Calculated properties

With ωB97M-V/SMD//B3LYP-D4, we obtain for the second transition state in the aqueous cleavage of the Si-Br bond of Si(SiH3)3-Br (a cluster model of silicon after a halogen's etch) by H3PO4 (3 further explicit waters, etchant at 1 mol/L, associative path; at this point: Si-Br breaks and H transfer) a Si-Br WBO (bond to leaving group) of 0.20, an IAO-derived charge of the silicon center of 0.35 e and a partial charge on the leaving bromine from intrinsic atomic orbital analysis of -0.68 e.